DFT results

Formula; System; Theory; d_NN(Pd–O) at q = -3 [Å]; Δr(Pd) from the lattice site, q = -3 [Å]; d_NN(Pd–O) at q = -4 [Å]; Δr(Pd) from the lattice site, q = -4 [Å]
monoclinic zirconia; Pd-on-Zr substitution (PdZr); HSE06 hybrid DFT; 2.08; 0.78; 1.96; 1.26